willemite-II Si3N4 (I-43d), +1.2% uniaxial strain along [111] / DFT-PBE / strain-induced change in total energy 2.071 meV per atom / uniaxial stress (+ tensile, − compressive) 5.789 GPa
monoclinic AgCu4As3S4 (#6), under an applied pressure of 4 GPa / PET-OMAD-S (machine-learned potential) / average volume per atom 17.5 Å³/atom
Ga5P2As2Sb (Cm) / DFT-PBEsol / a 13.27 Å / lattice parameter b 4.002 Å / lattice parameter c 9.790 Å / density ρ 5.009 g/cm^3 / avg. NN distance rNN 2.401 Å / interaxial angle β in the conventional cell 119.5 deg
monoclinic B4As3Sb (#8), (001) plane strained biaxially by -3%, remaining dimensions unchanged / DFT-PBEsol (remark: without LO-TO splitting) / highest phonon wavenumber at q = 0 (without LO–TO splitting) 755 cm^-1
hexagonal ZrCu (#187) / DFT-r2SCAN / DOS near EF (about ±0.2 eV) 0.882 states/eV per atom / mean magnitude of the group velocity on the Fermi surface 3.552 10⁵ m/s
hexagonal Cr3Fe3Sn2 (#187), -2% axial strain in the [0001] direction / vdW-DF-cx / DOS near EF (about ±0.2 eV) 0.754 states/eV per atom / spin polarization around the Fermi energy 17.87 % / maximum spin magnetic moment on a single atom 2.115 μB
cubic Nb6Mn8Ni8Si7 (#225) / DFT-PBE / average volume per atom 12.6 Å³/atom
ScSbGe2Te2 (P4mm) / DFT-PBE / DOS near EF (about ±0.2 eV) 0.478 states/eV per atom
trigonal Pb3STe2 (#164) / DFT-HSE06 / calculated smallest valence-to-conduction band gap at the same k-point 1.148 eV
orthorhombic GeSb2S2Te2 (#44) / PET-OMat-S (machine-learned potential) / lowest zone-center optical phonon frequency (negative if imaginary) -115.3 cm^-1
rhombohedral CdMnO2 (#166) / DFT-PBE / magnetization M 1.24 μ_B/atom
trigonal Pb2GeSe3 (#164), ordered P-3m1 structure with 33% unlike-atom pairs / HSEsol / calculated Eg 0.39 eV
Mg3Cd5Te8 (Amm2), Amm2 order with 38% unlike pairs / PET-MAD-S 1.6+D3(BJ) (machine-learned potential) / ΔHf -0.74 eV atom⁻¹
Mg2Ge2N3Cl3 (R3) / DFT-PBEsol / electron effective mass m* 0.38 m_0
trigonal Fe2Ni3 (#164), -4.5% biaxial strain parallel to (0001) / DFT-PBE / average volume per atom 10.3 Å³/atom
cubic Nb6InPb (#200), +1.5% biaxial strain parallel to (001) / DFT-PBEsol / average volume per atom 18.6 Å³/atom
tetragonal CsRbClI (#99), (001) plane strained biaxially by -3.6%, remaining dimensions unchanged / DFT-PBEsol / electron effective mass m* 0.37 m_0
GeSb2Se2Te2 (Imm2) / PET-MAD-S 1.6 (machine-learned potential) / ΔHf -0.08 eV atom⁻¹
WO3 (Pm-3m), -1.5% uniaxial strain along [110], other dimensions held / DFT-PBE / strain-induced change in total energy 4.000 meV per atom / uniaxial stress (+ tensile, − compressive) -6.263 GPa
monoclinic HfWMo2N4 (#12), +3% biaxial strain parallel to (001) / DFT-r2SCAN / longest W–X distance (X = first-shell neighbor) 2.248 Å / out-of-plane strain ε⊥ for the (001) orientation -1.736 %
rhombohedral PbSnS2 (#160), fixed CdSnS2 cell / AM05 (remark: doubtful: the gap is so narrow that the bands may be crossed or inverted) / calculated smallest valence-to-conduction band gap at the same k-point 0.365 eV
NiBi2S2Te2, 2D sheet / PW91 / maximum spin magnetic moment on a single atom 1.111 μB
hexagonal LaRu3Si2 (#191) / DFT-r2SCAN (remark: doubtful: it relaxed to a cell whose proportions differ from the given one's by over 8%; without LO-TO splitting) / highest phonon wavenumber at q = 0 (without LO–TO splitting) 444 cm^-1
cubic Co4HfAl3 (#229) / PW91 / magnetization M 0.11 μ_B/atom